{"formula": "initially adsorbate-free Ru(0001) slab with F added at an areal density of 1.3 nm⁻²", "case": "recoil ejection of F from the surface, kick along the outward normal to the F atom, which has 3 F-Ru bonds to the surface and is outermost, 0.76 nm² cell at 0 K", "xc": "r2SCAN molecular dynamics", "remark": "not checked against measurements", "outward E_kin of F after escape (estimate for 6.144 eV recoil) [eV]": 1.95}
{"formula": "alpha-aluminum oxide", "sg": "R3̄c", "case": "O vacancy defect complexed with a Ca dopant on an Al site, in its lowest form at each charge", "xc": "DFT (r2SCAN)", "remark": "not checked against measurements", "Ω_rel for q = -1 with EF at the valence-band maximum [Å^3]": 9.5, "relaxation volume in charge state -1 with the Fermi level at the conduction band minimum [Å^3]": 1.5, "dE_f/dε_∥ ((001) biaxial strain, tension positive, charge state -1, EF = E_VBM) [meV/%]": -387, "strain sensitivity of the defect formation energy under [100] uniaxial tensile stress, signed minimum over orientations (q = -1, Fermi level at VBM) [meV/%]": -139, "max ∂E_form/∂ε for [100] uniaxial stress, tension positive, maximum taken over orientations, charge state q = -1, εF = VBM [meV/%]": -132}
{"formula": "molybdenum phosphide", "sg": "P6̄m2", "case": "Ga solute, rich limits set by the pure elements or spontaneous vacancies, ignoring other compounds", "xc": "DFT (r2SCAN)", "remark": "not checked against measurements", "activation energy for interstitial diffusion at equilibrium under Mo-rich conditions, referenced to the most stable site [eV]": 6.20, "activation energy for interstitial diffusion at equilibrium under P-rich conditions, referenced to the most stable site [eV]": 4.79}
{"formula": "α-gallium nitride", "case": "N vacancy defect complexed with an As dopant on a N site, net spin 1 μB at charge +2 and 0 μB at charge +1", "xc": "hybrid DFT (HSE06)", "remark": "one charge is never the lowest (negative U); such energies were too low in their lab check", "vertical luminescence energy for conduction-band electron capture, initial defect charge +2 [eV]": 1.98, "optical ionization energy (vertical) for hole detrapping from charge +2 [eV]": 1.23}